Cu2O2ScTe2Y in No. 99, cell parameters taken from YScCu2O2Se2 by HSEsol => calculated minimum direct band gap 2.576 eV
Cd3F8Mg in No. 71 by DFT (r2SCAN) => static dielectric constant 6.9
Ba6S5Te in C2/m by B1WC => calculated minimum direct band gap 2.884 eV
InYZr in No. 194 by MS1 => density of states N(E) averaged over approximately E_F ± 0.2 eV 1.417 states/eV per atom